- ordered Ge1.5Si1.5N4 (P-6, #174), neutral N monovacancy (V_N) (next to 3 Ge), 28-atom supercell, elemental reference states: DFT (PBE) (remark: doubtful: it includes the strain energy of another functional's geometry) defect formation enthalpy ΔHf 2.50 eV
- Ga4As3P (P-43m), neutral As vacancy, 32-atom cell, from the pure elements: DFT (PBEsol) defect formation enthalpy ΔHf 3.26 eV
- IrO8Ru2Ti (Cmm2, #35), neutral O monovacancy (V_O) (site 3 of 4), 24-atom supercell, elemental reference states: DFT (PBEsol) (remark: doubtful: it includes the strain energy of another functional's geometry) defect formation enthalpy ΔHf 3.62 eV
- ordered Hf0.5Zr0.5O2 (P-4m2, #115), neutral O monovacancy (V_O) (next to 2 Zr), 24-atom supercell, elemental reference states: DFT (PBE) defect formation enthalpy ΔHf 5.82 eV